HSE06 predicts that Si_i diffusion in AlN (q=+4) (remark: r2SCAN's barrier changed by +0.40 eV from the smaller supercell to the larger, so it may not be converged in the cell's size; r2SCAN's value in the smaller cell, where this and the later corrections are taken, differs from the larger cell's by 0.41 eV; this method missed its lab check) has an Em in the (0 0 1) plane of 2.86 eV.

HSE06 on a learned potential's paths predicts that magnesium diffusion via vacancies in cubic Mg3N2 (ion charge: 2, path: the easiest) has a migration energy barrier of 0.86 eV.

r2SCAN gives Fe_i diffusion in rutile O2Sn (q=+2, unpaired electrons: 4) (remark: In r2SCAN, at the highest saddle, a mostly filled level lies 0.29 eV above the host's conduction edge, so with that method's gap the defect may not hold this charge there) an E_mig along [0 0 1] of 0.52 eV and a three-dimensional diffusion barrier (upper limit) of 1.28 eV.

HSE06 gives Ni_i diffusion in bixbyite O3Sc2 (q=0) (remark: this method missed its lab check) a three-dimensional diffusion barrier of 0.81 eV.

r²SCAN on a learned potential's paths predicts that barium diffusion via vacancies in Ba6CuNi [P-31c, trigonal] (path: the easiest) has a migration energy barrier of 0.39 eV.

r2SCAN predicts that Zn migration by the interstitial mechanism in SiGe [F-43m] (ordered zinc-blende, charge +2) has a three-dimensional migration energy of 0.33 eV.

RPA+ on r²SCAN's orbitals gives bromine diffusion via vacancies in rock-salt BrRb (q=+1) a migration energy for a nearest-neighbour jump of 4.90 Å of 0.69 eV.

HSE06 predicts that vacancy-assisted diffusion of substitutional hafnium on indium sites in bixbyite In2O3 (q=-2) (remark: r2SCAN's value in the smaller cell, where this and the later corrections are taken, differs from the larger cell's by 0.22 eV; this method missed its lab check) has a three-dimensional diffusion barrier of 3.09 eV.

r2SCAN gives In migration by the vacancy mechanism in HfO2 (monoclinic, on Hf's site, paired with a vacancy of Hf, charge -5) (remark: The guest and the vacancy have formal charges of one sign, so they may repel, and be kept together only by the definition; this method missed its lab check) a migration energy Em parallel to [0 0 1] of 2.92 eV.

HSE06 gives F_i diffusion in rutile O2Ti (q=+1) (remark: At the highest saddle the closed shell isn't the lowest electronic state) an E_mig along [1 -1 0] of 2.92 eV.

HSE06 on a learned potential's paths gives Li_i diffusion in Li2NbO6Ta [R3, rhombohedral] (ion charge: 1, path: the easiest) a migration energy barrier of 0.72 eV.

HSE06 on a learned potential's paths predicts that Cu migration by the interstitial mechanism in stannite Cu2CdSnS4 [I-42m] (charge: 1, path: the easiest) has a migration energy barrier of 0.16 eV.

r2SCAN predicts that Pt_i diffusion in wurtzite BeO (q=+2) has a three-dimensional migration energy of 1.17 eV.

CCSD(T) embedded in RPA+ gives He_i diffusion in zinc-blende AsB (q=0) (remark: The region's orbitals weren't clearly set apart from the rest in both structures, so the two regions may not be alike; this method missed its lab check) a three-dimensional diffusion barrier of 1.29 eV.

r2SCAN predicts that Ni_i diffusion in rhombohedral FOY (q=0) has an Em in the (0 0 1) plane of 0.79 eV and a three-dimensional diffusion barrier (upper limit) of 1.32 eV.

r²SCAN on a learned potential's paths gives O_i diffusion in MgO (path: the easiest) a migration energy barrier of 1.06 eV.

r2SCAN predicts that C_i diffusion in Nb has a three-dimensional migration energy of 1.39 eV.

HSE06 on a learned potential's paths gives magnesium diffusion via vacancies in MgS3Sr2 [Pnma, orthorhombic] (ion charge: 2, path: the easiest) a migration energy barrier of 1.78 eV.

RPA+ on r²SCAN's orbitals gives Pt_i diffusion in 3C-CSi (q=+2) (remark: this method missed its lab check) a three-dimensional diffusion barrier of 2.02 eV.

RPA+ on HSE06's orbitals predicts that C migration by the vacancy mechanism in Al2O3 (θ-phase, on O's site, paired with a vacancy of O, charge 0) (remark: r2SCAN's barrier changed by +0.39 eV from the smaller supercell to the larger, so it may not be converged in the cell's size; r2SCAN's value in the smaller cell, where this and the later corrections are taken, differs from the larger cell's by 0.39 eV; this method missed its lab check) has a migration energy Em parallel to [0 1 0] of 3.52 eV.

HSE06 predicts that Ca_i diffusion in Ge (q=+2) has a three-dimensional migration energy of 1.45 eV.

HSE06 predicts that P_i diffusion in GaSb (q=-1) (remark: The final single points moved r2SCAN's barrier by +0.25 eV, so it depends on the k-points, or on which electronic state a run finds) has a three-dimensional migration energy of 0.85 eV.

r2SCAN gives Ge_i diffusion in ordered zinc-blende As2GaIn (q=+2) an Em in the (0 0 1) plane of 1.03 eV.

HSE06 gives Ti migration by the interstitial mechanism in HfZrO4 [Pc] (ordered ferroelectric, charge +2, unpaired electrons: 2) (remark: r2SCAN's barrier changed by +0.37 eV from the smaller supercell to the larger, so it may not be converged in the cell's size; If the spin changes on the way, to 0 unpaired electrons, the barrier in r2SCAN could be as low as 2.49 eV; If the spin changes on the way, to 0 unpaired electrons, the barrier in HSE06 could be as low as 2.69 eV) an E_mig along [1 0 0] of 2.90 eV.